Computed values

Bi3Pt2As (No. 4)
functional: PET-OMAD-S (machine-learned potential)
ΔHf: -0.26 eV/atom

SrBaAs4O12 (No. 10)
functional: DFT-PBE
electron effective mass m*: 0.46 m_e